Within DFT-r2SCAN, Cu on Ti's site in anatase TiO2 (I41/amd) (in its lowest form at each charge) (remark: the supercell may bias an open shell's anisotropy; not checked against measurements) is found to have a strain derivative of the defect formation energy, dE_f/dε, for biaxial tension in the (001) plane, q = -2, E$_F$ at the VBM of -84 meV/% and a slope of defect formation energy vs. tensile strain, uniaxial stress along [100], charge -2, Fermi level at the valence band edge of -34 meV/%.
oxygen vacancy in amorphous In–Ga–Zn–O (In:Ga:Zn = 1:3:6) (mean over samples) was studied in r²SCAN + transition-state theory (remark: a learned potential made the glass; not checked against measurements), where its lg(D / cm² s⁻¹) at 100 °C for q = +2 equals -21.1, its lg(D / cm² s⁻¹) at 200 °C for q = +2 equals -17.0, its lg(D / cm² s⁻¹) at 300 °C for q = +2 equals -14.3 and its lg(D / cm² s⁻¹) at 400 °C for q = +2 equals -12.4.
Within r²SCAN ΔSCF, an O atom (of a hydroxyl; neighbours In at 2.20 Å (which has 4 O), In at 2.50 Å (6 O), In at 2.52 Å (6 O); H at 0.993 Å; 0.99 Å from the defect) at interstitial H (charge -1; as a hydroxyl; nearest metals In at 2.3 Å, In at 2.6 Å, In at 2.7 Å, In at 2.8 Å and In at 3.0 Å) in non-crystalline In$_2$O$_3$ (remark: a learned potential made the glass; it may ionize in a larger cell; metals trap two of the electrons, and in HSE06 such forms are almost never as stable as charge +1; includes a lasting rearrangement of the glass; without the cell's charged background, about 0.2 eV higher per unit of positive charge) is found to have an O 1s BE shift vs. mean O BE of the defect-free film of 0.92 eV.
Within DFT-r2SCAN, silver at the sigma-3 (110) CSL twist boundary of body-centred cubic Mo (one solute per 0.84 nm² of boundary area) (remark: not checked against measurements) is found to have a surface segregation energy from a substitutional site in bulk Mo, solute left at its as-cleaved site (negative if bound) of -1.64 eV.
An In atom (neighbours O at 2.08, 2.10, 2.11, 2.14 and 2.25 Å; nearest metal Ga at 2.98 Å; 4.78 Å from the defect) at an O vacancy holding two H (charge +1; as H2; the missing O was bonded to 4 Ga; nearest metals Ga at 1.9 Å, Ga at 2.2 Å, Ga at 2.3 Å, Ga at 2.3 Å and Ga at 3.3 Å) in In-Ga-O in the amorphous phase (In:Ga at. ratio 1:2) was studied in LAK on r²SCAN geometries (remark: a learned potential made the glass; this form is never the stable one in HSE06), where its N$_s$↑ − N$_s$↓ in the atom's PAW sphere equals 0.003 electrons, its on-site p spin magnetisation within the PAW radius equals 0.002 electrons and its d contribution to the atomic spin moment inside the PAW sphere equals 0.001 electrons.
Within r²SCAN-D4//ωB97X-D3(BJ), the gas-phase dissociation AlMe2(NHtBu) → AlMe2 + NHtBu (remark: not checked against measurements) is found to have a D_0 of 4.10 eV.
An O atom (bonded to 2 In and 1 Ga; 2.69 Å from the defect) at an O vacancy holding one H (charge -1; as H on metal; the missing O was bonded to 1 In, 1 Ga and 1 Zn; nearest metals Ga at 1.4 Å, In at 1.7 Å, Zn at 2.2 Å, Zn at 3.3 Å and In at 3.5 Å) in non-crystalline InGaZnO$_4$ was studied in DFT-r2SCAN (remark: not checked against measurements; a learned potential made the glass; metals trap two of the electrons, and in HSE06 such forms are almost never as stable as charge +1; without the cell's charged background, about 0.2 eV higher per unit of positive charge; with the core hole its sign may differ), where its O 1s binding energy shift in the initial-state approximation, relative to the O mean in the pristine film equals -0.02 eV and its change in the atom's initial-state O 1s binding energy on introducing the defect equals 0.13 eV.
Within r²SCAN+rVV10, the reaction [C2H5O]* + MoF6 → F* + [C2H5O]MoF5 at a full inhibitor layer of ethanol (bound by EtOH + OH* → C2H5O* + H2O; 3.4 per nm²) on amorphous SiO$_2$ surface with an OH density of 4.1 nm⁻² (surface cell area 1.45 nm²) (remark: not checked against measurements; one patch of a glass that a learned potential made; the slab has a lower form) is found to have an apparent barrier (transition state vs. separated reactants) of 0.36 eV, an activation energy from the adsorbed state of 0.78 eV, a reaction energy from the separated reactants to the adsorbed products of -1.12 eV and a reaction energy to the fully separated products, referenced to the separated reactants of -0.47 eV.
Within optB88-vdW//r²SCAN+rVV10, the reaction Mo(CO)6 → MoC6O6(NH2)* (in which the surface's Si-N bond parts, with what it took from the surface in brackets) at a full inhibitor layer of butanoic acid (bound by nPrCOOH + NH2* → C4H7O2* + NH3; 4.3 per nm²), less one molecule per cell, on amorphous Si$_3$N$_4$, surface groups: 4.3 NH$_2$/nm² + 4.3 NH/nm² (surface cell area 1.16 nm²) (remark: not checked against measurements; its edge-sharing tetrahedra may be unusually reactive; one patch of a glass that a learned potential made; the slab has a lower form) is found to have an apparent barrier (transition state vs. separated reactants) of 1.05 eV, an activation energy from the adsorbed state of 1.87 eV, an E$_{TS}$(inhibited) − E$_{TS}$(uninhibited), each at its best site of 0.15 eV and a reaction energy from the separated reactants to the adsorbed products of -0.43 eV.
Within LC-ωPBE-D3(BJ)/SMD//B3LYP-D4, Zr–O bond cleavage in Zr(OH)$_3$-OZr(OH)$_3$ (a cluster model of ZrO$_2$) by F⁻ in aqueous solution (3 added explicit waters, c(etchant) = 1 mol/L, via initial addition of the new group to the metal) (remark: this method missed its lab check; the change with temperature is unreliable; the metal has fewer neighbors than in many solids, so may react far more easily than its film; the metal may hold too few waters; ωB97M-V's barriers on metals are below measured ones; forms with a further bridge, which can be much lower, were left out) is found to have a log10 of the Eyring rate constant per bond (s⁻¹) at 80 °C and 1 M etchant of 5.2.
The reaction [C2H6N]* + HfCl4 → Cl* + [C2H6N]HfCl3 at a full inhibitor layer of tris(dimethylamino)(methyl)silane (bound by SiMe(NMe2)3 → SiC5H15N2* + C2H6N*; 1.3 per nm²) on clean W(110) (surface cell area 1.48 nm²) was studied in rev-vdW-DF2//r²SCAN+rVV10 (remark: not checked against measurements; an unconfirmed saddle), where its apparent barrier (transition state vs. separated reactants) equals 1.24 eV and its activation energy from the adsorbed state equals 1.64 eV.
A Zn atom (bonded to 5 O at 2.01 to 2.21 Å) in amorphous InGaZnO_x (In/Ga/Zn molar ratio 5/1/3) (melt-quench model no. 1, without defects) was studied in DFT-r2SCAN (remark: such values missed their lab check; a learned potential made the glass), where its C_Q (e²qQ/h) of ⁶⁷Zn equals 13.7 MHz and its η$_Q$ equals 0.76.
nitrogen substituting for oxygen in amorphous gallium zinc oxide with Ga:Zn = 1:5 (in place of an O atom that was bonded to four Zn atoms at 1.89, 1.94, 1.96 and 2.19 Å) was studied in DFT-HSE06 (remark: a learned potential made the glass; not checked against measurements, and a related check on crystals missed; a single hole may be bound too weakly; one site in one model), where its (+/0) defect level below the bottom of the conduction band equals 0.87 eV, its (0/-) defect level below the bottom of the conduction band equals 0.88 eV, its (+/0) defect level above the top of the valence band equals 1.71 eV and its (0/-) defect level above the top of the valence band equals 1.70 eV.
Within r²SCAN+rVV10, 4H-SiC(0001), with one H on each top Si atom, after replacing 9.2 H per nm² by F (0.98 nm² supercell) (remark: a rebuilt layer, which a real surface needn't reach; on the hexagonally stacked one of this polytype's two terraces) is found to have a number of broken back bonds per cell of 12.
Within ωB97M-V//ωB97X-D3(BJ), the gas-phase dissociation InMe2(NHMe)⁺ → InMe(NHMe)⁺ + CH3 (remark: not checked against measurements) is found to have a ΔE of dissociation at 0 K of 1.52 eV.
the gas-phase reaction In(NEt2) → InH + EtN=CHMe was studied in CCSD(T)//PBE0-D3(BJ) (remark: not checked against measurements), where its reaction enthalpy at 298 K equals 131.3 kJ mol⁻¹.
Al$_3$Ti growth on the Al-terminated Al$_3$Ti(110) surface by thermal ALD with sequential pulses of Ti(N(CH$_3$)$_2$)4, Al(CH$_3$)$_3$ and finally H$_2$ (doses: 10 Pa for 2 s then 100 Pa for 10 s then 100 Pa for 10 s, with 5 s purges) was studied in a mean-field microkinetic model on RPBE//rev-vdW-DF2 (worse than guessing on published processes) (remark: this model missed its lab check; the model has no sink for the precursor's carbon, so any that stays limits growth; saturation is unsure, as dense layers rebuild the surface; no growth of Al3Ti; that may be false, as this functional puts deposition too far uphill), where its net growth per cycle (GPC) of Al at 100 °C equals 0.00 atoms/nm² and its net growth per cycle (GPC) of Ti at 100 °C equals 0.00 atoms/nm².
The reaction [C4H7O]* + MoOCl4 → Cl* + [C4H7O]MoOCl3* at a full inhibitor layer of butanal (bound by butanal → C4H7O* + ½ H2; 5.6 per nm²) on TiN(100) (clean surface) (surface cell area 1.78 nm²) was studied in rev-vdW-DF2//r²SCAN+rVV10 (remark: not checked against measurements), where its reaction energy from the separated reactants to the adsorbed products equals -0.33 eV.
Within r²SCAN+rVV10//rev-vdW-DF2, the reaction Al(CH3CH(CH3)O)(N(CH3)2)* → Al(CH3CH(CH3)O)* + N(CH3)2* on Al-terminated γ-TiAl(110) (remark: the same calculation in rev-vdW-DF2 missed its lab check; the slab's lower magnetic state isn't used) is found to have an activation energy from the adsorbed reactant of 1.19 eV.
A B-for-Hf substitution in monoclinic HfO$_2$ (P2$_1$/c) (spin-polarized, total moment 1 μB at charge state 0 and 0 μB at charge state -1) was studied in HSE06 + one-dimensional multiphonon theory (remark: it has rearranged away from the named sites; the host also self-traps holes; from an extrapolated curve; near or past the s-wave limit, so it only shows fast capture; such values missed their lab check badly, and real capture can be far faster), where its hole-capture cross section of the -1 charge state at 300 K, direct multiphonon process equals 1.2e-13 cm², its hole-capture cross section of the -1 charge state at 150 K, direct multiphonon process equals 2.5e-13 cm², its hole-capture cross section of the -1 charge state at 450 K, direct multiphonon process equals 8.1e-14 cm², its direct multiphonon rate coefficient for hole capture at T = 300 K into the defect with initial charge q = -1 equals 8.2e-07 cm³/s and its local Arrhenius activation energy of the cross-section for capturing a hole at charge -1, near 300 K equals -0.03 eV.
the gas-phase dissociation SiHFCl → SiFCl + H was studied in r²SCAN-D4//ωB97X-D3(BJ) (remark: not checked against measurements), where its D_0 equals 2.11 eV.
Within DFT-r2SCAN, a Ni-for-Sc substitution in monoclinic ordered Sc$_{0.125}$Al$_{0.875}$N (Cm) (chemically ordered alloy) is found to have a QTAIM charge of the Ni atom with the defect in the +2 charge state of 1.20 e, a QTAIM charge of the Ni atom with the defect in the +1 charge state of 1.19 e, a QTAIM charge of the Ni atom with the defect in the 0 charge state of 1.18 e, a QTAIM charge of the Ni atom with the defect in the -1 charge state of 1.01 e and a QTAIM charge of the Ni atom with the defect in the -2 charge state of 0.54 e.
Within scalar-relativistic MP2, a single gas-phase pair of neutral F and Ir atoms (lowest state found, E(AB) − E(A) − E(B)) (remark: not checked against measurements) is found to have an interatomic potential energy U(r) at r = 0.6 Å of 548.3 eV and an interatomic potential energy U(r) at r = 0.7 Å of 303.5 eV.
Within PBE0-D3(BJ)//ωB97X-D3(BJ), the gas-phase ion-pair formation e⁻ + AsH2(SiMe3) → AsH2⁻ + SiMe3⁺ + e⁻ (remark: not checked against measurements) is found to have a thermochemical threshold at 0 K of 7.98 eV.
A H-for-Ge substitution in tetragonal ordered Ge$_{0.25}$Si$_{0.75}$ (P$\bar{4}$m2) (chemically ordered alloy) was studied in DFT-HSE06 (remark: this charge state isn't settled), where its nearest-neighbor H-Si distance (charge state +1) equals 1.48 Å and its off-center distance of the H dopant, charge state +1 equals 1.04 Å.
Within r²SCAN+rVV10, the etch step (*Ge)3GeH + H2O(g) → (*Ge)2GeH(OH) + *GeH (H2O breaking the Ge-Ge back bond) on H-covered Ge(111) with one adatom bound to each topmost Ge (cell area 1.25 nm²) is found to have a Ge-O distance at the transition state (a bond that the reaction forms) of 1.92 Å, a Ge-H distance at the transition state (a bond that the reaction forms) of 1.73 Å, a scissile O–H bond length in the transition structure of 1.25 Å, a TS bond distance of the Ge–Ge bond cleaved in the reaction of 3.40 Å and a ν$_{imag}$(TS) (lower bound) of 786 cm⁻¹.
Within DD-PBE0 on r²SCAN geometries, an excess Co atom in non-crystalline HfSiO$_4$ (E$_F$ = E$_g$/2 above the VBM) (remark: not checked against measurements; a learned potential made the glass) is found to have a lowest-energy charge state of 2 e.
Within PBEsol + non-self-consistent spin-orbit coupling on rescaled r²SCAN geometries, a free-standing 4.98 nm thick (111) film of Ag (Fm-3m) (21 atomic layers, 300 K, current along [1-21]) (remark: not checked against measurements) is found to have a ballistic conductance normalised to width of 53.8 G₀/nm, an area-specific ballistic conductance G$_{bal}$/A of 0.849 ×10¹⁵ S/m², a ballistic conductance per unit area normalised by its bulk value of 0.959 and a conductivity normalised by its bulk value at the same constant τ of 0.936.
the reaction 2 MoOCl4(g) + 7/2 SiH4(g) → MoSi2(s) + MoO2Cl2(g) + 3/2 SiCl4(g) + 7 H2(g) was studied in CCSD(T) with measured sublimation enthalpies and rev-vdW-DF2's formation energy of the solid, where its 298 K reaction enthalpy equals -7.81 eV.
Within r²SCAN+rVV10, the etch step (*Si)(*SiH)SiF2 + HF(g) + H2O(g) → (*SiH)SiF3 + *SiH + H2O(g) (HF breaking the Si-Si back bond, with H2O as the proton's relay; once the site has reacted with 1 HF) on Si(110), with one H on each top Si atom (1.25 nm² cell) is found to have a ZPE correction to the activation energy from the adsorbed state of 0.02 eV, a ZPE correction to the transition-state energy relative to the separated reactants of 0.18 eV, a zero-point vibrational energy (ZPVE) correction to the coadsorption energy of the two unreacted molecules of 0.16 eV and a ZPE correction to the reaction energy (separated reactants → separated products) of 0.04 eV.
The reaction Si-N + HF → Si-F + H-N of one molecule with one Si-N bond in amorphous Si2N2O (at one 1.63 Å bond picked for a low transition state, with the attacked Si bonded to 3 N and 1 O, and the leaving N to 2 Si at an angle of 126° to the bond) was studied in r²SCAN+rVV10 (remark: this method missed its lab check on reaction energies; a learned potential made the glass; the molecule splits at another bond first; the attacked bond doesn't fully break), where its energy of reaction from the separated gas molecule and glass, negative when energetically favored equals -0.90 eV.
Within RPBE, a single Rh adatom on the Ni(111) surface is found to have a d(ad–Ni), shortest, most stable site of 2.38 Å, an adatom height at the lowest-energy site, relative to the outermost atom of the clean surface of 1.85 Å, a Bader charge at the lowest-energy site of -0.12 e, an absolute Hirshfeld spin moment of the adatom at its most stable site of 1.27 Bohr magnetons and a ΔE(hcp − fcc) of 0.000 eV.